Simulation summary

Calculations on CrB3 (R-3m) with r²SCAN (remark: doubtful: the average over energy may be far from the value at the Fermi level itself, and can even change the other way) yield an electronic density of states near the Fermi level (within about 0.2 eV) of 0.162 states/eV per atom.